Computed values

the reaction Ti(CH3CH(CH2)CH3)(CH3)Cl2* + H* → Ti(CH3)Cl2* + CH3CH(CH3)CH3* on Al-terminated Al3Ti(110) was studied in rev-vdW-DF2 (remark: this method puts whole depositions too far uphill), where its energy change of the surface reaction, each species adsorbed on its own equals -0.34 eV. Within HSE06 ΔSCF on r2SCAN geometries, N on C's site next to a vacancy of C in 4H-SiC (P63mc) (4H polytype, charge +1, on the C site with 4 Si at 1.89 Å and the C site with 4 Si at 1.88 to 1.90 Å, atom: C with 4 Si at 1.88 to 1.97 Å, 2.9 Å from the defect) (remark: such values missed their lab check) is found to have a C 1s XPS chemical shift vs. the equivalent site in the defect-free crystal of 0.81 eV and a C 1s BE shift referenced to the mean over C sites in the pristine host of 0.83 eV. Within ωB97M-V//ωB97X-D3(BJ), the gas-phase dissociation Rh(OMe)⁺ (rearranged) → Rh + OCH3⁺ (rearranged) (remark: not checked against measurements; a ground state's spin is unsure; an atom's spin-orbit lowering may be too small) is found to have a dissociation energy D_0 of 2.83 eV. Within transition-state theory on RPBE//r2SCAN+rVV10, the reaction SnH4(g) + H* → SnH3* + H2(g) (exchange with a surface group; the two bonds swap partners) at a surface Ge atom next to Ge on hydrogen-terminated Si(001)-2×1 surface (2.36 nm² cell) (remark: not checked against measurements) is found to have a common logarithm of the barrier-crossing frequency per free site, in s⁻¹, from the gas at 1 Torr and 400 °C of -11.7, a common logarithm of the barrier-crossing frequency per free site, in s⁻¹, from the gas at 1 Torr and 600 °C of -8.2, a common logarithm of the barrier-crossing frequency per free site, in s⁻¹, from the gas at 1 Torr and 800 °C of -6.0 and a common logarithm of the barrier-crossing frequency per free site, in s⁻¹, from the gas at 1 Torr and 1000 °C of -4.5. CCHCHCHCCHCHC(a) → CHCHCHC(a) + CCHCHC(a) on oxygen-precovered rhodium (111) at 6.0 O nm⁻² (1.01 nm² cell) was studied in r2SCAN+rVV10//rev-vdW-DF2 (remark: the same calculation in rev-vdW-DF2 missed its lab check on clean surfaces' barriers; the layer rearranges into a higher form than its reference, and a lower one may exist; the slab's lower magnetic state isn't used), where its reverse reaction barrier with respect to separately adsorbed products equals 0.85 eV and its ΔΔE_TS (covered − clean, each vs. gas phase) equals 1.53 eV. gaseous WClBr⁻ (sextet, anion of: bromochlorotungsten) was studied in B2GP-PLYP-D3(BJ)//ωB97X-D3(BJ) (remark: a ground state's spin is unsure; the ion may have a lower form), where its Eel(quartet) − Eel(sextet) equals 0.09 eV. MoI4 (Cmc21) was studied in RPBE//rev-vdW-DF2 (remark: open d shells are described poorly without a U; only collinear orders in a small cell were searched), where its total magnetization per formula unit equals 0.00 Bohr magnetons and its site magnetic moment (max.) equals 1.00 Bohr magnetons. As on Si's site next to Zn on Si's site in diamond cubic Si (Fd-3m) (charge +1, spin 1, about C3v symmetry, nucleus: Si with 4 Si at 2.35 to 2.37 Å, 3.86 Å from the atom with the most spin, mean of 6 alike) was studied in DFT-HSE06 (remark: the ground state is unsure; probably depends on the cell's size), where its site spin magnetisation (Voronoi-cell integration) equals 0.037 electrons, its integrated p spin density inside the atomic PAW sphere equals 0.014 electrons and its integrated d spin density inside the atomic PAW sphere equals 0.003 electrons. HfO2 (T phase, P42/nmc symmetry) (clamped to the polar phase's (011) plane at 0% biaxial strain, in its own lowest orientation) was studied in DFT (LDA) (remark: the same calculation in r2SCAN+rVV10 missed its lab check), where its ΔE vs. polar Pca21 film equals 76.4 meV per formula unit. Within rev-vdW-DF2//r2SCAN+rVV10, atomic Cl adsorbed on α-cristobalite SiO2(101) with 4.9 Cl per nm² (coverage 0.61 per nm²) (remark: not checked against measurements) is found to have a ΔE_ads (negative means binding) of -0.44 eV and an E(adsorbate/surface) − E(surface) − ½E(Cl2) of 0.98 eV. an interstitial O2 molecule in amorphous In-Ga-Zn oxide (In:Ga:Zn = 3:1:2) (at a site beside a void where it rests at charge 0 as a triplet O2 molecule, with O bonded to In at 2.64 Å, and O bonded to In at 2.53 Å, In at 2.59 Å) was studied in DFT-HSE06 (remark: a learned potential made the glass; not checked against measurements, and a related check on crystals missed; one site in one model), where its (0/2-) charge transition level below the CBM equals 1.01 eV, its (0/1-) charge transition level below the CBM equals 1.08 eV and its (1-/2-) charge transition level below the CBM equals 0.94 eV. Substitutional gold (Au_C) in diamond (carbon) (in its lowest form at each charge) was studied in DFT-HSE06 (remark: the spin is unsure), where its (0/1-) charge transition level above the VBM equals 3.48 eV, its pressure coefficient of the (0/-1) transition level relative to the valence band maximum equals 3 meV/GPa and its pressure coefficient of the (0/-1) transition level relative to the conduction band, as depth below the CBM equals 2 meV/GPa. the reaction Ni(cyclo[CCHCHCHCH])(Cp)* → Ni(Cp)* + cyclo[CCHCHCHCH]* on Ni-terminated δ-Ni2Si(100) (axes b < a < c) was studied in RPBE//rev-vdW-DF2 (remark: this method puts whole depositions too far uphill), where its energy change of the surface reaction, each species adsorbed on its own equals 0.36 eV. Within scalar-relativistic r2SCAN, a pair of neutral Cr and Ge atoms in vacuum (lowest electronic state found) is found to have a HOMO level at 2 Å separation of -4.51 eV and a HOMO level at 2.2 Å separation of -4.49 eV. one Ru atom on free-standing monolayer 1H-MoS2 with Nb in place of one Mo (where it lands, in a periodic sheet of 81 atoms) was studied in r2SCAN+rVV10, where its HOMO energy relative to the vacuum level on the atom's side equals -5.61 eV and its E_LUMO vs. vacuum level on the side with the atom equals -4.56 eV. the gas-phase dissociative ionization e⁻ + Ti(SiH3)(OMe)3 → Ti(SiH3)(OMe)2 + OCH3⁺ (rearranged) + 2 e⁻ was studied in r2SCAN-D4//ωB97X-D3(BJ) (remark: not checked against measurements), where its thermochemical reaction threshold ΔE(0 K) equals 11.88 eV. A Si atom (bonded to 3 Cl and Si) of intact adsorbed Si2Cl6 on hydroxylated α-Al2O3 (0001) facet with bridge-bonded OH at a surface concentration of 15.3/nm² (coverage 0.73 per nm²) was studied in r2SCAN ΔSCF on r2SCAN+rVV10 geometries (remark: not checked against measurements; partly dissociated, with a bond stretched by over 18%; a bond of the surface opens), where its Si 2p3/2 CLS vs. the Si site with 3 Cl and one Si as bonded neighbors in gas-phase Si2Cl6 equals -2.74 eV, its ΔBE_initial-state(Si 2p3/2) vs. Si bonded to 3 Cl and Si in Si2Cl6(g) equals -1.87 eV and its relaxation contribution to the Si 2p3/2 chemical shift, referenced to silicon bonded to 3 Cl and one Si in the free Si2Cl6 molecule equals -0.87 eV. Within ωB97M-V//ωB97X-D3(BJ), dissociative electron attachment to gas-phase Ni(NH3) giving Ni⁻ + NH3 (remark: not checked against measurements; a ground state's spin is unsure; spin-contaminated) is found to have a thermochemical reaction threshold ΔE(0 K) of -0.35 eV. Within r2SCAN on HSE06 geometries, an oxygen vacancy (V_O) in cubic yttrium oxide (#206) (charge +1, spin 1/2, about C1 symmetry, nucleus: O with 4 Y at 2.21 to 2.37 Å, 2.21 Å from the atom with the most spin) (remark: in a test radical the isotropic part was over 25% off the all-electron value) is found to have an isotropic hyperfine interaction with the oxygen-17 nucleus of -13.3 MHz and an anisotropic ¹⁷O hyperfine coupling constant b (A∥ = a + 2b) of -3.52 MHz. a substrate-free ZrO2 film 16 cation layers thick, cut parallel to the (011) plane of the monoclinic P21/c crystal (bare) was studied in one-shot HSE06 on r2SCAN+rVV10 orbitals and geometries (remark: this method missed its lab check; the k-mesh can miss a band edge), where its IE from the bulk valence band edge (two-face mean) equals 7.01 eV. Within ωB97X-D3(BJ), gaseous GaF2Cl (name: chlorodifluorogallium) is found to have an ω_harm (mode 1 of 6, numbered by increasing wavenumber) of 146 1/cm, an ω_harm (mode 2 of 6, numbered by increasing wavenumber) of 185 1/cm, an ω_harm (mode 3 of 6, numbered by increasing wavenumber) of 190 1/cm, an ω_harm (mode 4 of 6, numbered by increasing wavenumber) of 457 1/cm, an ω_harm (mode 5 of 6, numbered by increasing wavenumber) of 706 1/cm and an ω_harm (mode 6 of 6, numbered by increasing wavenumber) of 740 1/cm. Within DFT-r2SCAN, amorphous InGaZnO4 of low density (4.75 g/cm³) (remark: a learned potential made the glass) is found to have a fraction of 2-fold coordinated O atoms of 0 %, a fraction of 3-fold coordinated O atoms of 73 % and a fraction of 4-fold coordinated O atoms of 27 %. Within CCSD(T)//ωB97X-D3(BJ), electron-impact ion-pair formation from gas-phase GeH(CF3) yielding GeH⁺ and CF3⁻ (remark: not checked against measurements) is found to have a thermochemical reaction threshold ΔE(0 K) of 8.71 eV. Within r2SCAN+rVV10 on rescaled r2SCAN geometries, the V_Au–Cl complex in purple plague (AuAl2) (#225) (Cl next to 8 Al, including the vacancy's formation, Cl taken from HCl with release of H2, removed Au referred to the pure element) (remark: not checked against measurements; it has a very soft mode at the vacancy, so its vibrations are rough) is found to have an E_sol incl. r2SCAN ZPE of 3.23 eV. Within r2SCAN+rVV10, the reaction C4H10O3P* + H2O → BuPO3H2 + OH* at a full inhibitor layer of butylphosphonic acid (bound by BuPO3H2 → PC4H10O3* + ½ H2; 5.4 per nm²) on clean W(110) (1.48 nm² cell) is found to have a H–O separation at the saddle point for the bond that forms of 1.06 Å, a dTS(O–H) of the bond cleaved in the reaction of 1.47 Å, a shorter of the two scissile oxygen–tungsten bond distances at the transition state of 2.18 Å, an oxygen–tungsten distance in the transition state for the longer of the two such bonds broken in the reaction of 2.47 Å, a minimum possible magnitude of the transition state's imaginary frequency of 231 1/cm and a zero-point energy difference between the transition state and the separated reactants of 0.06 eV. 2H-WS2 (P63/mmc) with P on 1.56% of the S sites (5.7×10²⁰ cm⁻³) (bulk layered crystal, periodic array of neutral dopants, at the undoped r2SCAN+rVV10 lattice, no spin-orbit coupling) was studied in r2SCAN on r2SCAN+rVV10 geometries (remark: the same calculation in HSE06 missed its lab check), where its optical m* for p-type carriers equals 0.811 m0 and its plasma energy Ep without background dielectric screening equals 0.989 eV. the reaction AlH2(Cp)* → AlH(Cp)* + H* on Al-terminated γ-TiAl(110) was studied in rev-vdW-DF2 (remark: this method missed its lab check; a bond is so stretched that an adsorbate may be little more than its pieces; the saddle has no imaginary mode on a rigid slab; the path may not begin at the reactant's pose), where its forward activation barrier from the adsorbed reactant equals 0.23 eV. Within ωB97X-D3(BJ), the post-reactive complex for GaF3 + AlH(CH3)2 → GaHF2 + Al(CH3)2F (ligand exchange, gas phase) (singlet) is found to have a r(Ga–F) of the scissile bond of 1.92 Å, a Mayer bond order (MBO) of the Ga–F bond cleaved during the reaction of 0.52, a r(Al–H) of the scissile bond of 3.95 Å, a Mayer bond order (MBO) of the Al–H bond cleaved during the reaction of 0.00, a gallium–hydrogen distance for the bond that the reaction forms of 1.53 Å and a Ga-H Mayer bond order (bond formed by the reaction) of 0.97. Within LAK on r2SCAN geometries, an O atom (neighbours Zn at 1.96 Å (which has 3 O), Zn at 1.96 Å (4 O), Zn at 1.98 Å (4 O), Zn at 2.14 Å (5 O); 3.2 Å from the defect) at an O vacancy holding one H (charge 0; as H on metal; the missing O was bonded to 1 In, 1 Ga and 2 Zn; nearest metals Zn at 1.7 Å, Zn at 1.9 Å, Ga at 2.2 Å, In at 2.3 Å and Zn at 2.8 Å) in amorphous InGaZnO_x (In/Ga/Zn molar ratio 1/3/6) (remark: not checked against measurements; a learned potential made the glass; it may ionize in a larger cell; this form is never the stable one in HSE06) is found to have a contact hyperfine parameter for O-17 of -73.8 MHz, a ¹⁷O hyperfine tensor eigenvalue closest to zero of -64.8 MHz, a ¹⁷O HFC tensor principal value of intermediate magnitude of -64.9 MHz and a largest-magnitude principal value of the ¹⁷O hyperfine tensor of -91.8 MHz. rutile TiO2 with 1 Ti replaced by Al and 1 interstitial hydrogen in a supercell of 16 formula units (lowest arrangement found, stress-free, space group P1, the ideal rutile cell's axes a ≤ b) was studied in DFT-PBEsol (remark: not checked against measurements; the rutile cell can't hold a distortion that may lower it), where its lattice constant a equals 4.560 Å, its cell parameter along the b axis equals 4.626 Å, its lattice constant c equals 2.937 Å, its cell volume divided by the number of formula units equals 30.97 Å^3 and its maximum absolute deviation of the lattice angles α, β, γ from 90° equals 0.4 deg. Within RPBE//rev-vdW-DF2, O–P bond scission of PO* to O* + P* over Mo(321) is found to have a forward activation barrier from the adsorbed reactant of 0.01 eV. the ligand dissociation step Al(CH3CH(CH2)CH3)Br_ads → AlBr_ads + CH3CH(CH2)CH3_ads on the Al-terminated Al3Ta(110) slab was studied in harmonic transition-state theory on optB88-vdW//rev-vdW-DF2 (remark: the same calculation in rev-vdW-DF2 missed its lab check on barriers), where its log10 of the rate constant of the forward reaction in s⁻¹ at 200 °C equals 0.6, its log10 of the rate constant of the forward reaction in s⁻¹ at 300 °C equals 2.7 and its log10 of the rate constant of the forward reaction in s⁻¹ at 400 °C equals 4.2.